Calculated properties

Formula; Space group; Method; Remark; Formation energy from the elements [eV atom⁻¹]
monoclinic Ti₃S₅Se; Cm; r2SCAN+rVV10; -; -1.5
orthorhombic W₃VC₄; Pmm2; LDA; doubtful: it includes the strain energy of another functional's geometry; -0.2
InGaAl2P3As; Cm; r2SCAN; -; -0.6
tetragonal Cs₂MoF₅; P4/mmm; PBEsol; not the ground state; -2.5
monoclinic Mo₃Ni₂; C2/m; PBEsol; -; 0.0
tetragonal CoPb₂; I4/mcm; SCAN+rVV10; -; 0.4
trigonal La₂Pt₂SbP; P3m1; PBEsol; -; -1.2
LiNbRhGa; F-43m; WC; -; -0.5
trigonal LaYGa₂Zn₂; P3̄m1; rev-vdW-DF2; doubtful: it includes the strain energy of another functional's geometry; -0.6
monoclinic In₄PN₂Sb; Pm; HSE06; -; 0.1
monoclinic BaW₂O₆; C2/m; OFR2; -; -2.4
tetragonal ScNbO₄ (scandium niobate); I4₁/a; mBEEF; doubtful: it includes the strain energy of another functional's geometry; -3.4